rock-salt SnAs (No. 225) was studied in PBEsol, where its cell volume per atom equals 23 Å³ per atom.
Within r2SCAN, NbTi3O8 (Pmm2) (-1.2% biaxial strain in the (010) plane) is found to have a cell volume per atom of 17 Å³ per atom.
Pb<sub>2</sub>GaVO<sub>6</sub> (No. 123) (at a pressure of 4 GPa) was studied in PET-MAD-S 1.6 (machine-learned potential), where its cell volume per atom equals 11 Å³ per atom.
Within vdW-DF, Hf<sub>2</sub>S<sub>2</sub>SeTe (No. 156) is found to have a cell volume per atom of 27 Å³ per atom.